Calculated properties

Formula	Symmetry	Case	Method	Remark	Result
C vacancy near the SiO₂/4H-SiC(0001) and (000-1) interfaces	-	1.3 Å into the 4H-SiC from interface 1, the Si face, (0001), of 4H-SiC against SiO2, at a site bonded to 4 Si	HISS	one site in one model; includes a wider rearrangement of the stack; the same calculation in HSE06 missed its lab check	ε(0/-2) − E_VBM, 4H-SiC 3.26 eV
non-crystalline Al₂O₃ with 7.2 surface OH groups per square nanometer	-	SnCl4 adsorbed, 1.11 nm² cell	ωB97M-V//r²SCAN+rVV10	not checked against measurements; one patch of a glass that a learned potential made; the slab has a lower form	E_ads of the molecule (negative = bound) -1.64 eV
the aqueous cleavage of the Si-C bond of Si(OH)2F-CH2SiH3 (a cluster model of SiC or SiCO) by acid hydrolysis with H3O⁺	-	3 further explicit waters, etchant at 1 mol/L, direct path with no adduct	DLPNO-CCSD(T)/CBS//B3LYP-D4 plus ωB97M-V/SMD solvation	this method missed its lab check; the change with temperature is unreliable; probably too high, as the hydronium must stay beside the bond	log10 of the reaction rate per bond in 1/s from the Eyring equation at 80 °C with 1 M etchant -15.1; log10 of the reaction rate per bond in 1/s from the Eyring equation at 160 °C with 1 M etchant -11.8
gaseous CH2FCF2	-	name: 1,1,2-trifluoroethyl radical	binary-encounter-Bethe (BEB) theory on Hartree-Fock orbitals with an ωB97M-V threshold	not checked against measurements	10 eV total electron ionisation (EI) cross-section 0.0130 Å²; 12 eV total electron ionisation (EI) cross-section 0.104 Å²; 15 eV total electron ionisation (EI) cross-section 0.233 Å²; 20 eV total electron ionisation (EI) cross-section 0.790 Å²; 30 eV total electron ionisation (EI) cross-section 2.71 Å²; 50 eV total electron ionisation (EI) cross-section 5.04 Å²
La_Zr defect in an MIM stack of orthorhombic Hf₀.₅Zr₀.₅O₂ between TiN(111) electrodes with an excess of 5.6 O/nm²	-	5.2 Å from the electrode's outer plane at interface 1, in the orthorhombic Hf0.5Zr0.5O2, at a site bonded to 7 O, 6.3×10¹³ per cm²	r2SCAN	one site in one model	defect-induced gain in Bader electrons of the electrode -0.40; atoms-in-molecules (AIM) net charge on the lanthanum atom 2.08 e; d_min of the La atom (bond to O) 2.31 angstrom
gas-phase dissociative ionization e⁻ + Rh(allyl)2 → Rh(allyl)⁺ + allyl + 2 e⁻	-	-	B2GP-PLYP-D3(BJ)//ωB97X-D3(BJ)	not checked against measurements	thermochemical threshold at 0 K 9.68 eV
InSb	F-43m	antiphase boundary on (110), after sliding sideways from the ideal structure	HSE06 on r²SCAN geometries	not checked against measurements; the cell has little or no gap	planar fault energy 227 mJ/m²
HfO₂:Mg (3.12 cat%) in the monoclinic P21/c phase with compensating V_O on 1.56% of sites	-	clamped to the polar phase's (111) plane at +3% biaxial strain, in its own lowest orientation, one quasi-random Hf31MgO63 cell	r2SCAN	not checked against measurements	pseudocubic lattice parameter, shortest axis 4.978 angstrom; intermediate axis length of the pseudocubic unit cell 5.143 angstrom; largest of the three pseudocubic cell lengths 5.326 angstrom
pristine ruthenium (0001) substrate	-	surface Ru atom (bonded to 9 Ru, and to O of the adsorbate; level with the adsorbate-free surface's top heavy atom) beside intact adsorbed MeCHO, coverage 0.99 per nm²	PBEsol ΔSCF on r²SCAN+rVV10 geometries	at best metastable, as a reacted form is lower	Fermi-referenced Ru 3d5/2 XPS binding energy calibrated to a single measured peak 279.84 eV; E_B(Ru 3d5/2) − E_B(substrate Ru 3d5/2) -0.15 eV
amorphous Ga-Zn oxide (Ga:Zn = 2:1)	-	O atom (bonded to 2 Ga and 1 Zn; 3.26 Å from the defect) at interstitial H (charge -1; as a hydroxyl; nearest metals Zn at 2.4 Å, Zn at 2.5 Å, Zn at 2.6 Å, Zn at 2.8 Å and Ga at 2.8 Å)	r2SCAN	not checked against measurements; a learned potential made the glass; metals trap two of the electrons, and in HSE06 such forms are almost never as stable as charge +1; includes a lasting rearrangement of the glass; without the cell's charged background, about 0.2 eV higher per unit of positive charge; with the core hole its sign may differ	initial-state chemical shift of the O 1s binding energy from its mean in the defect-free film 0.27 eV; defect-induced initial-state shift in the O 1s binding energy of the same atom 0.08 eV
amorphous indium gallium zinc oxide with an atomic ratio of In:Ga:Zn = 10:1:1	-	Zn atom (bonded to 4 O at 1.89 to 2.24 Å), defect-free, quenched sample 2	LAK on r²SCAN geometries	such values missed their lab check; a learned potential made the glass	⁶⁷Zn C_Q 30.9 MHz
ionizing collision of an electron with a free CFI₃ molecule producing CFI₂ + I⁺ + 2e	-	-	PBE0-D3(BJ)//ωB97X-D3(BJ)	-	thermochemical threshold at 0 K 12.10 eV
SiH(CH₃)₃ on Cu(111)	-	-	RPBE//rev-vdW-DF2	the same calculation in rev-vdW-DF2 missed its lab check	E_ad (negative = bound) 0.19 eV; ΔE_f (vs. CH₄(g), SiH₄(g), H₂(g)) 1.18 eV
amorphous indium-gallium oxide (2:1 In:Ga)	-	metal with a share of the trapped electrons at an O vacancy holding one H (charge -1; with two electrons trapped on metals)	LAK ΔSCF on r²SCAN geometries	not checked against measurements; a learned potential made the glass; some sites may ionize in a larger cell; most sites are probably less stable than at charge +1	1σ scatter in ΔE_B(In 3d) over 5 sites where the atom is In 0.23 eV
two-atom system of uncharged Se and W in free space	-	lowest electronic state found, spin-unrestricted	scalar-relativistic r²SCAN	spin-contaminated, so the true ground state's may differ	net unpaired electron count at an internuclear distance of 1.3 Å 0.00; net unpaired electron count at an internuclear distance of 1.4 Å 0.00; net unpaired electron count at an internuclear distance of 1.5 Å 0.00; net unpaired electron count at an internuclear distance of 1.6 Å 0.00; net unpaired electron count at an internuclear distance of 1.8 Å 0.00; net unpaired electron count at an internuclear distance of 2 Å 0.00
4H-SiC	No. 186	titanium replacing silicon paired with a vacancy on the silicon sublattice, 4H polytype, charge -2, spin 1, on the hexagonal site of Si and the quasi-cubic site of Si, about Cs symmetry	r²SCAN on HSE06 geometries	-	total net spin on carbon atoms 1.94 electrons; total net spin on silicon atoms 0.07 electrons; total net spin on titanium atoms -0.01 electrons
Re on Mo's site beside O on S's site in free-standing monolayer 2H-MoS2	-	-	HSE06	a hybrid suits the metal reservoir poorly; not checked against measurements	formation energy when neutral (from hcp Re, O2 gas, bcc Mo and α-S) 0.99 eV
gaseous Zr(NEtMe)2⁻	-	doublet, anion of: bis(ethylmethylamido)zirconium	ωB97X-D3(BJ)	-	zero-point energy correction 5.947 eV
non-crystalline TiO₂ with 4.1 surface OH groups per square nanometer	-	reaction O-[C3H9Si]* + Hf(NMe2)4 → O-Hf(NMe2)3* + [C3H9Si]NMe2 (Hf(NMe2)4 = tetrakis(dimethylamido)hafnium) at a full inhibitor layer of (dimethylamino)trimethylsilane (bound by SiMe3(NMe2) + H* → SiC3H9* + C2H7N; 3.4 per nm²), 1.46 nm² cell	r²SCAN+rVV10	not checked against measurements; one patch of a glass that a learned potential made	reaction energy before product desorption, relative to the separated reactants -0.37 eV; reaction energy from the separated reactants to the separated products -0.50 eV
amorphous InGaZnO4 (cooled at 3 K/ps)	-	Ga atom (bonded to 4 O at 1.79 to 1.87 Å), defect-free, quenched sample 5	r2SCAN	such values missed their lab check; a learned potential made the glass	C_Q (e²qQ/h) of ⁷¹Ga 21.7 MHz; asymmetry parameter η of the electric field gradient tensor 0.55
acid dissociation [Ce(C₃H₂O₄)(H₂O)₈]⁺(aq) ⇌ [Ce(C₃H₂O₄)(OH)(H₂O)₆](aq) + H₂O + H⁺(aq)	-	ligand, in any protonation state: malonate	PBE0-D3(BJ)/SMD//B3LYP-D4 with 12 explicit outer waters	the same calculation in ωB97M-V/SMD missed its lab check; the method's mean absolute error on like measurements is 2.2 log units	dissociation constant (pKa, 25 °C) 1.7
Si dangling bond (backed by three O) near the interface of SiO2 on Si(001) under 1.5% biaxial compression	-	3.3 Å into the amorphous SiO2 from interface 2	TASK	one site in one model; the same calculation in HSE06 missed its lab check	disproportionation energy U_eff for 2 D^q → D^(q+1) + D^(q−1), q = 0 1.81 eV
CdTe	-	hydrogen in an interstitial position, charge +1, C3v symmetry	RPBE at r²SCAN's lattice	-	H-Te bond distance at the defect in the 64-site cell with one k-point 1.685 angstrom
AlN(101̄0) with NH₂ on every surface Al and H on every surface N, one per atom	-	reaction N-H* + Hf(NMe2)4 → N-Hf(NMe2)3* + HNMe2 (first ligand exchange), 0.93 nm² cell	transition-state theory on r²SCAN+rVV10	this method missed its lab check on barriers; a higher saddle may lie on the way; crowded by its periodic images	log k (base 10, s⁻¹) referenced to the adsorbed state, T = 100 °C 4.8; log k (base 10, s⁻¹) referenced to the adsorbed state, T = 200 °C 6.5; log k (base 10, s⁻¹) referenced to the adsorbed state, T = 300 °C 7.6; log k (base 10, s⁻¹) referenced to the adsorbed state, T = 400 °C 8.4